{"formula": "ordered Ga0.5Al0.5Sb", "sg": "P-4m2, #115", "case": "nitrogen on the antimony site, alloy with an ordered atomic arrangement", "xc": "r2SCAN+rVV10", "nearest-neighbour distance d_NN of N (neighbour: Al), charge -2 [angstrom]": 1.84, "displacement of N from the lattice site in charge state -2 [angstrom]": 0.80}